Calculated properties

crystal & symmetry & method & result \\
\hline
tetragonal Al2SiS & No. 122 & r²SCAN & K_0 72 GPa \\
Cu2CdF8 & I422 & r²SCAN & shortest Cu–F distance 1.76 Å; shortest Cd–F distance 2.32 Å \\
RbLa(NH2)4 & C2/c & r²SCAN & electron occupation of the 2p subshell per nitrogen atom 4.3; occupied N 2p band centre relative to the VBM -2.66 eV; electron occupation of the 1s subshell per hydrogen atom 0.4; occupied H 1s band centre relative to the VBM -5.64 eV \\
tetragonal PdWTi2 & No. 123 & r²SCAN & ΔH_f -0.29 eV per atom \\
tetragonal RhCr4V5 & No. 123 & r²SCAN & calculated E_g 0.00 eV \\
rhombohedral In2Pt9La & No. 166 & r²SCAN & lightness (L*) 84; color coordinate a* 1; b* value 4; CIELAB chroma 4 \\
RbYAuTe3 & Cmcm & r2SCAN+rVV10 & volume-normalized absorption cross section of a small nanosphere in water (400–700 nm) 4.9 μm²/μm³; volume-normalized absorption cross section of a small nanosphere in water (700–1350 nm) 14 μm²/μm³ \\
triclinic C16H13BrFN3O2S & No. 2 & r2SCAN+rVV10 & electron occupation of the 2p subshell per carbon atom 2.8; occupied C 2p band centre relative to the VBM -5.36 eV; electron occupation of the 1s subshell per hydrogen atom 0.7; occupied H 1s band centre relative to the VBM -6.07 eV; electron occupation of the 2p subshell per oxygen atom 4.8; occupied O 2p band centre relative to the VBM -4.11 eV \\
Ta2O2(SO4)3 & Pna21 & r2SCAN shifted to the HSE06 gap & refractive index extrapolated to infinite wavelength 1.73; electronic part of the relative permittivity (ε_el) 3.00; real part of the complex refractive index at 589 nm 1.76; long-wavelength birefringence 0.109; double refraction for 589 nm light 0.114; V-number 47 \\
tetragonal Al3SrGe & No. 107 & r²SCAN & ⟨q_Bader⟩(Sr) 1.35 e; ⟨q_Bader⟩(Al) 0.29 e; ⟨q_Bader⟩(Ge) -2.21 e \\
SrYAgF6 & P-31c & r²SCAN & electron effective mass 0.65 m_e \\
tetragonal ZnCo2Ti2 & No. 127 & r²SCAN & magnetic moment 0.00 Bohr magnetons per atom \\
monoclinic Ca2YbB2O6 & No. 12 & r²SCAN & cell volume per atom 11.6 Å³/atom \\
C6H10N3O6PZn & P-1 & HSE & calculated direct band gap 6.01 eV; calculated band-gap energy (incl. SOC) 6.00 eV \\
monoclinic WMg2CuO6 & No. 14 & r²SCAN & magnetic moment 0.00 Bohr magnetons per atom \\
WRhPt3 & C2/c & r²SCAN & density of states at the Fermi energy 0.84 per eV per atom \\
orthorhombic AuSbSe & No. 31 & r2SCAN+rVV10 & mean interband ε″ (800–2500 nm) 16 \\
Ti27CuP16 & Cm & r²SCAN & cell volume per atom 14.7 Å³/atom \\
Sr5Si4 & C2/m & r²SCAN & unscreened Drude plasma energy 1.55 eV; minimum principal-axis bare plasma energy ħω_p,min 1.17 eV; lowest plasmon energy 11.89 eV; solar-weighted absorptance of an optically thick sample 61 %; daylight transmittance of a 10 nm film 30 %; spectral width of the hyperbolic regime 0.00 eV \\
MgFeVMo3O14 & P21 & r2SCAN+U & ⟨q_Bader⟩(Mg) 1.78 e; ⟨q_Bader⟩(Fe) 2.04 e; ⟨q_Bader⟩(V) 2.29 e; ⟨q_Bader⟩(Mo) 2.82 e; ⟨q_Bader⟩(O) -1.04 e \\
rhombohedral NiBa2TeO6 & No. 166 & r2SCAN+U & effective mass of holes in the a–b plane 2.2 m_e; hole effective mass along c 23 m_e \\
orthorhombic Al4CoBa & No. 51 & r²SCAN & imaginary part of the interband dielectric function at 0.5 eV 32; imaginary part of the interband dielectric function at 0.75 eV 24; imaginary part of the interband dielectric function at 1 eV 23; imaginary part of the interband dielectric function at 1.25 eV 23; imaginary part of the interband dielectric function at 1.5 eV 20; imaginary part of the interband dielectric function at 2 eV 20 \\
monoclinic V4MgO10 & No. 6 & r2SCAN+U & ⟨q_Bader⟩(Mg) 1.77 e; ⟨q_Bader⟩(V) 2.28 e; ⟨q_Bader⟩(O) -1.09 e \\
Au2B2SeS3 & C2 & r²SCAN & shortest B–S distance 1.93 Å; shortest B–Se distance 2.12 Å; shortest Au–S distance 2.42 Å \\
monoclinic BiAu2SrSb & No. 11 & r2SCAN+rVV10 & stiffness matrix element C46 -6.1 GPa \\
rhombohedral NpY3Rb3Te8 & No. 166 & r2SCAN+rVV10 & ΔH_f -1.52 eV per atom \\
triclinic AgC4NH3I & No. 2 & r2SCAN+rVV10 & principal component of the electric field gradient at the iodine site -22.4 ×10²¹ V/m²; quadrupole asymmetry parameter for iodine 0.88; I quadrupolar coupling magnitude 373 MHz; highest NQR transition frequency for I 101 MHz \\
orthorhombic ScPdSrSe3 & No. 63 & r²SCAN & lightness (L*) 64; color coordinate a* -11; b* value 5; CIELAB chroma 12 \\
ScZrRuPd & F-43m & r²SCAN & electron occupation of the 4d subshell per palladium atom 9.2; Pd 4d-band center vs. E_F (occupied states) -4.05 eV \\
orthorhombic CuCaK2Br5 & No. 36 & r2SCAN+rVV10 & calculated direct band gap 2.63 eV \\
monoclinic RuN3H6OCl3 & No. 14 & HSE & calculated direct band gap 3.45 eV; calculated band-gap energy (incl. SOC) 3.44 eV \\
triclinic CoCuP2O7 & No. 1 & r2SCAN+U & stiffness matrix element C24 -15.4 GPa; stiffness matrix element C25 17.1 GPa; stiffness matrix element C26 30.7 GPa; stiffness matrix element C34 -6.0 GPa; stiffness matrix element C35 51.5 GPa; stiffness matrix element C36 19.1 GPa \\